[GFN1-xTB (tight binding)] tetragonal In2AlP2As in I-4m2, #119: elastic constant C44 = 26.45 GPa, Poisson's ratio (Hill average) = 0.345, Vickers hardness (empirical estimate) = 3.430 GPa, longitudinal speed of sound in a polycrystal = 4.669 km/s, transverse speed of sound in a polycrystal = 2.273 km/s, elastic Debye temperature = 260.8 K